Computed values

r2SCAN+rVV10 gives W substituting for As (WAs) in As<sub>2</sub>Se<sub>3</sub> [C2/m, #12] (on the 4i site with 6 Se neighbours at a mean 2.68 Å) a W–Se nearest-neighbour bond length for charge +3 of 2.35 Å, a distance of the W atom from the lattice site, charge +3 of 0.02 Å, a W–Se nearest-neighbour bond length for charge +1 of 2.53 Å, a distance of the W atom from the lattice site, charge +1 of 0.16 Å, a W–Se nearest-neighbour bond length for charge 0 of 2.37 Å and a distance of the W atom from the lattice site, charge 0 of 0.23 Å.

DD-RSH-CAM gives W substituting for Ge (WGe) in cristobalite-like GeSe<sub>2</sub> [I-42d, #122] a W–Se nearest-neighbour bond length for charge -2 of 2.40 Å and a distance of the W atom from the lattice site, charge -2 of 0.46 Å.